With PBEsol on r2SCAN geometries, we obtain for platinum diffusion via vacancies in niobium trialuminide (I4/mmm, No. 139) (Al-site species + V_Al pair, chemical-potential range cut off by elemental precipitation or spontaneous vacancies, stability against other compounds not imposed) (remark: the same calculation in r2SCAN missed its lab check; diffusion in real samples may be far faster) an activation energy of diffusion with equilibrium vacancies (Nb-rich) of 4.11 eV and an activation energy of diffusion with equilibrium vacancies (Al-rich) of 4.68 eV.